DFT results

r²SCAN+rVV10 predicts that a neutral S vacancy in C8H8CdN6S2 (P21/c) (S-rich) has a defect formation energy of 1.30 eV.

r²SCAN+rVV10 predicts that a neutral Sb vacancy in Ni2SbTe2 (P63/mmc) (Sb-rich) has a defect formation energy of 2.45 eV.

r²SCAN+rVV10 gives a neutral P vacancy in zinc-blende InP (F-43m) (P-rich) a defect formation energy of 3.15 eV.

r2SCAN meta-GGA predicts that the neutral V_{O} defect in A-type lanthanum oxide (site 1a at 0 0 0, O-rich) has a defect formation energy of 6.60 eV.

r2SCAN meta-GGA predicts that the neutral Vac_{V} defect in Mn2VGa (Fm-3m, cubic) (V-rich) has a defect formation energy of 1.60 eV.

r2SCAN meta-GGA gives the neutral V_{Y} defect in yttrium oxycyanamide (P-3m1, trigonal) (Y-rich) a defect formation energy of 13.61 eV.

r2SCAN meta-GGA gives the neutral V_{Cu} defect in AgCuAl2S4 (I-42m, tetragonal) (Cu-rich) a defect formation energy of 0.69 eV.

r2SCAN meta-GGA predicts that the neutral V_{O} defect in cubic hafnium oxide (Fm-3m, cubic) (O-rich) (remark: Another defect let the crystal relax to a form that is 6 meV per atom lower, so the crystal is unstable at 0 K, and these numbers are for the undistorted form) has a defect formation energy of 6.44 eV.

r2SCAN meta-GGA predicts that the neutral V_{Mo} defect in Mo3Te4 (R-3, rhombohedral) (Mo-rich) has a defect formation energy of 2.24 eV.

r2SCAN meta-GGA gives the neutral V_{N} defect in Ga8As7N (F-43m, cubic) (N-rich) a defect formation energy of 1.52 eV.

r2SCAN meta-GGA gives a neutral Ca vacancy in Ca9In3O2 (C2/m) (site 4i at 0.33 0 0.32, Ca-rich) a defect formation energy of 1.14 eV.

r2SCAN meta-GGA predicts that the neutral V_{Ni} defect in Ni3Sn-type ZrNi3 (Ni-rich) has a defect formation energy of 1.60 eV.